Calculated properties

Compound; Symmetry; Case; Theory; Lowest zone-center optical phonon frequency (r2SCAN, negative if imaginary) [1/cm]; max. phonon frequency at q = 0 (r2SCAN, without NAC) [1/cm]; Lowest cell-doubling phonon frequency (r2SCAN, negative if imaginary) [1/cm]; Phonon ω_min (r2SCAN, negative if imaginary, else 0) [1/cm]; max. phonon freq. (r2SCAN) [1/cm]; First moment of the normalized r2SCAN phonon density of states [1/cm]
LiSrSb; P63/mmc; element: Sr; r2SCAN, harmonic; 80; 365; 15; 0; 383; 165
tetragonal Ba1 Cs3 H1 Te2; I4mm; element: Ba; r2SCAN, harmonic; 22; 801; 4; 0; 840; 152
antiperovskite Sr3SbN; -; element: Sr; r2SCAN, harmonic; 79; 247; 28; 0; 420; 149
tetragonal K1 Mg1 N1; P4/nmm; element: K; r2SCAN, harmonic; 105; 469; 42; 0; 564; 281